Si(110) with a monolayer of H (one on each outermost Si atom), etch step (*Si)(*SiH)2Si(OCH3) + H2O(g) → (*Si)(*SiH)Si(OCH3)(OH) + *SiH2 (H2O breaking the Si-Si chain bond), A_cell = 1.25 nm²
functional: r2SCAN+rVV10
interatomic distance between the newly bonded Si and O atoms in the product: 1.66 Å
interatomic distance between the newly bonded Si and H atoms in the product: 1.49 Å

α-quartz SiO₂(0001) with 9.7 geminal silanols per nm², reaction O-H* + Si2Cl6 → O-Si(SiCl3)Cl2* + HCl (first ligand exchange; SiCl3 = trichlorosilyl), in-plane supercell area 1.44 nm²
functional: r2SCAN+rVV10
interatomic distance of the newly created Si-O bond in the reaction product: 1.62 Å
interatomic distance of the newly created H-O bond in the reaction product: 0.97 Å